Calculated properties

Formula  Symmetry  Method  Result
La₂InSi₂  Immm, orthorhombic  r2SCAN+D3(BJ)  V/N 25 Å^3/atom
Pd₃TeS₅  Cm, monoclinic  HSE06+D3(BJ)  mean density of states in a window of roughly ±0.4 eV centred on E_F 0.189 states/eV per atom